DFT results

* KLi2LuSb2 (11-20) (P-3m1, no. 164), 6.9 Å thick film: r2SCAN+rVV10+SOC (remark: doubtful: it includes the strain energy of another functional's geometry) surface energy γ 0.62 J/m^2
* Y3ZnGa2 (110) (P4/mmm, no. 123), 9.9 Å thick film: HSE12s (remark: doubtful: it includes the strain energy of another functional's geometry) surface energy γ 1.11 J/m^2
* Ni6Zn2N (111) (Fm-3m, no. 225), 12.5 Å thick film: r2SCAN+rVV10 (remark: doubtful: it includes the strain energy of another functional's geometry) surface energy γ 2.19 J/m^2
* Sc4GaC2Bi (11-20) (P-6m2, no. 187), 5.0 Å thick film: DFT-PBEsol surface energy γ 1.59 J/m^2
* Sc4AgZn (110) (P4/mmm, no. 123), 6.9 Å thick film: DFT-r2SCAN surface energy γ 1.17 J/m^2
* TiTa2Ge3Si3 (001) (C2, no. 5), 13.3 Å thick film: PET-OMat-S (machine-learned potential) surface energy γ 1.74 J/m^2
* CaAu2Al (100) (Pnma, no. 62), 11.2 Å thick film: DFT (LDA) (remark: doubtful: it includes the strain energy of another functional's geometry) surface energy γ 1.51 J/m^2
* Cd5S3Se2 (Cm), (010) surface, 8.4 Å film: DFT-PBEsol surface energy γ 0.37 J/m^2
* Mg4AgCu (I422), (100) surface, 16.2 Å film: DFT-PBEsol surface energy γ 1.07 J/m^2
* Lu2Te3 (010) (Fddd, no. 70), 11.9 Å thick film: DFT-HSE06 surface energy γ 0.36 J/m^2
* Ti6Ga2C (111) (Fm-3m, no. 225), 18.7 Å thick film: PET-OMat-S (machine-learned potential) surface energy γ 1.67 J/m^2
* AgPbAsS3 (P21/c), (001) surface, 10.8 Å film: DFT-HSE06 surface energy γ 0.22 J/m^2
* Nb6CP2 (110) (C2/m, no. 12), 9.5 Å thick film: DFT-PBEsol surface energy γ 2.95 J/m^2
* alpha-quartz SiO2 (0001), 7.3 Å thick film: r2SCAN+rVV10 (remark: doubtful: it includes the strain energy of another functional's geometry) surface energy γ 2.69 J/m^2 [observed: SiO2 (quartz, P3121): mean surface energy 0.78 J/m² (powder)]
* Mn2PtNi9 (P-3m1), (0001) surface, 18.4 Å film: SevenNet-0 (machine-learned potential) surface energy γ 1.39 J/m^2
* RbSb (P212121), (001) surface, 19.1 Å film: r2SCAN+rVV10 (remark: doubtful: it includes the strain energy of another functional's geometry) surface energy γ 0.23 J/m^2
* CdHg2Zn2Te5 (R3m), (010) surface, 8.9 Å film: DFT-HSE06 surface energy γ 0.17 J/m^2
* ScZr2Zn5 (100) (I4/mmm, no. 139), 6.6 Å thick film: DFT-HSE06 (remark: doubtful: it includes the strain energy of another functional's geometry) surface energy γ 1.56 J/m^2
* Ti4Al3 (0001) (P6_3/m, no. 176), 9.0 Å thick film: PET-MAD-S 1.6 (machine-learned potential) surface energy γ 1.80 J/m^2
* RbSr2TaO5 (010) (Immm, no. 71), 12.5 Å thick film: DFT-PBEsol surface energy γ 0.98 J/m^2
* Co2ZnGe (110) (P4/mmm, no. 123), 10.0 Å thick film: DFT-HSE06 (remark: doubtful: it includes the strain energy of another functional's geometry) surface energy γ 1.43 J/m^2
* ordered Cd0.8Zn0.2O (11-20) (R3m, no. 160), 7.0 Å thick film: GAM (remark: doubtful: it includes the strain energy of another functional's geometry) surface energy γ 0.74 J/m^2
* HfB (Cmcm), (100) surface, 10.5 Å film: r2SCAN+SOC (remark: doubtful: it includes the strain energy of another functional's geometry) surface energy γ 3.04 J/m^2
* ThRuSi3 (I4mm), (100) surface, 8.4 Å film: DFT-HSE06 (remark: doubtful: it includes the strain energy of another functional's geometry) surface energy γ 1.62 J/m^2
* ScCr2Te4 (C2/m), (110) surface, 11.3 Å film: DFT-PBEsol surface energy γ 0.69 J/m^2
* Sc8Te (10-10) (P-62m, no. 189), 7.2 Å thick film: r2SCAN+SOC (remark: doubtful: it includes the strain energy of another functional's geometry) surface energy γ 1.41 J/m^2
* MgScIr2Ga2 (11-20) (P-3m1, no. 164), 6.5 Å thick film: DFT-PBEsol surface energy γ 1.72 J/m^2
* YCoAl2 (001) (Cmcm, no. 63), 7.0 Å thick film: MACE-MPA-0 (machine-learned potential) surface energy γ 1.56 J/m^2
* Ta3Mo (010) (P2_1/m, no. 11), 6.9 Å thick film: r2SCAN+D3(BJ)+SOC (remark: doubtful: it includes the strain energy of another functional's geometry) surface energy γ 3.21 J/m^2
* TiRhAs (110) (F-43m, no. 216), 4.1 Å thick film: SevenNet-0 (machine-learned potential) surface energy γ 1.23 J/m^2
* CaPtPdGa5 (100) (Imm2, no. 44), 9.8 Å thick film: OFR2 (remark: doubtful: it includes the strain energy of another functional's geometry) surface energy γ 1.03 J/m^2
* Ag2SiTe3 (010) (Imm2, no. 44), 19.4 Å thick film: PBEsol+D3(BJ) (remark: doubtful: it includes the strain energy of another functional's geometry) surface energy γ 0.42 J/m^2